single gas-phase pair of neutral He and Cu atoms, lowest-energy spin-unrestricted solution found
functional: scalar-relativistic r2SCAN
2M_S at R = 1.2 Å: 1
2M_S at R = 1.3 Å: 1
2M_S at R = 1.4 Å: 1
2M_S at R = 1.5 Å: 1
2M_S at R = 1.6 Å: 1
2M_S at R = 1.8 Å: 1

single gas-phase pair of neutral O and Mn atoms, lowest-energy spin-unrestricted solution found
functional: scalar-relativistic r2SCAN
2M_S at R = 0.9 Å: 1
2M_S at R = 1 Å: 1
2M_S at R = 1.1 Å: 1
2M_S at R = 1.2 Å: 5
2M_S at R = 1.3 Å: 5
2M_S at R = 1.4 Å: 5

single gas-phase pair of neutral Sr and Tc atoms, lowest-energy spin-unrestricted solution found
functional: scalar-relativistic r2SCAN
remark: spin-contaminated, so the true ground state's may differ
2M_S at R = 0.35 Å: 1
2M_S at R = 2.2 Å: 3
2M_S at R = 2.4 Å: 3

single gas-phase pair of neutral S and Cs atoms, lowest-energy spin-unrestricted solution found
functional: scalar-relativistic r2SCAN
2M_S at R = 0.35 Å: 3
2M_S at R = 0.4 Å: 1
2M_S at R = 0.45 Å: 1
2M_S at R = 0.5 Å: 3
2M_S at R = 0.6 Å: 1
2M_S at R = 0.7 Å: 3